Calculated properties

Within r²SCAN, Ga substituting for Sn (site 1 of 2) in TiPt12Sn3 (P4/mmm) (1 in 6) is found to have a lattice constant a of 3.983 Å, a lattice constant c of 15.97 Å, a mean distance from the doped site to its 12 nearest neighbours of 2.799 Å and a change in volume per atom of -1.064 %.
tetragonal WRu2Zn(110) surface (P4/mmm) (8.6 Å thick film) was studied in r²SCAN, where its work function equals 4.95 eV.
A neutral Ni vacancy (9-fold site) in Pt3Ni3Ge4 (Amm2) (30-atom cell, from the pure elements) was studied in r2SCAN+rVV10 (remark: doubtful: it includes the strain energy of another functional's geometry), where its formation energy equals 0.97 eV.
tetragonal Al2AsBi(110) surface (I-42d) (8.5 Å thick film) was studied in DFT-LDA, where its ionization energy equals 4.98 eV.
tetragonal SrHfPt (P4/nmm) was studied in r2SCAN+SOC, where its density of states within about 0.4 eV of the Fermi level equals 0.867 states/eV per atom.
Within r²SCAN, neutral hydrogen in an interstitial position (H_i) in monoclinic K2RuO2F4 (C2/m) (36 atoms per supercell) is found to have a net spin moment of the cell of 1 μB and a largest spin moment on one atom of 0.472 μB.
tetragonal Ta2AlO6(001) surface (P4_2/mnm) (13.4 Å thick film) was studied in r2SCAN+SOC, where its calculated band gap equals 0.00 eV.
Within r2SCAN-L, Hg substituting for Zn in MgAgZn2Se4 (I-42m) (1 in 8) is found to have a density of states within about 0.4 eV of the Fermi level of 0.545 states/eV per atom.
Within HSE, a neutral tin vacancy (VSn) in rhombohedral Au3InSnBi (R3) (24-atom cell, chemical potentials of the pure elements) (remark: doubtful: it includes the strain energy of another functional's geometry) is found to have a formation energy of 0.28 eV.
Within HISS, orthorhombic Hf9BiSi5 (Amm2) (mid pair) is found to have a density of states within about 0.4 eV of the Fermi level of 0.408 states/eV per atom.
hexagonal Mg3Pd(11-20) surface (P6_3/mmc) (9.2 Å thick film) was studied in r2SCAN+SOC (remark: doubtful), where its density of states within about 0.2 eV of the Fermi level equals 0.471 states/eV per atom.
Within HSEsol, a cadmium substitutional on indium (CdIn) in tetragonal Rh2PtIn (P4/mmm) (1 out of 8) is found to have a density of states within about 0.4 eV of the Fermi level of 0.523 states/eV per atom.
Within r²SCAN, tetragonal Ca2In5Ga (I4/mmm) is found to have a lattice constant a of 6.500 Å and a lattice constant c of 9.392 Å.
Within N12, InGa6P4As3 (Cm) is found to have a calculated widest gap near the Fermi level of 0.863 eV and a calculated gap between filled and empty levels of 0.863 eV.
A platinum substitutional on titanium (PtTi) in B2 TiCo (1 out of 16) was studied in r²SCAN, where its substitution energy equals 0.07 eV.
tetragonal TbIr2Ge2 (P4/nmm) was studied in mBEEF, where its magnetic moment equals 1.21 μB per atom.
Ir substituting for Rh in Sr3Au2Rh2Ge4 (C2/m) (1 in 6) was studied in GGA-PBEsol, where its density of states within about 0.4 eV of the Fermi level equals 0.443 states/eV per atom.
Within SCAN, triclinic LiC2HO2(010) surface (P-1) (4.7 Å thick film) is found to have an electron affinity of 3.00 eV.
Sr2LaTaO6 (C2/m) was studied in GGA-PBEsol, where its electron effective mass equals 0.76 electron masses.
hexagonal Sc2ZrAl6(10-10) surface (P6/mmm) (19.9 Å thick film) was studied in SG4 (remark: doubtful: it includes the strain energy of another functional's geometry), where its surface energy equals 1.47 J/m².
Within DFT-LDA, the (100) surface of Mg2Zn2Al (P4/mbm) (13.2 Å film) (remark: doubtful: it includes the strain energy of another functional's geometry) is found to have a surface energy of 1.11 J/m².
Within GGA-PBEsol, orthorhombic KTlCu2Cl4(010) surface (I222) (7.4 Å thick film) (remark: doubtful: the cells may differ in a second way, such as a distortion that only some of them made, so their differences needn't come from the stated change) is found to have an electron affinity of 3.37 eV.
Within r2SCAN+rVV10, tetragonal Sc4Ru3Co(100) surface (I4/mmm) (4.4 Å thick film) is found to have a density of states within about 0.2 eV of the Fermi level of 0.739 states/eV per atom, a spin polarisation near the Fermi level of -28.12 % and a largest spin moment on one atom of 1.903 μB.
trigonal Al6N5P (P31m) was studied in r²SCAN, where its calculated widest gap near the Fermi level equals 3.853 eV and its calculated gap between filled and empty levels equals 3.853 eV.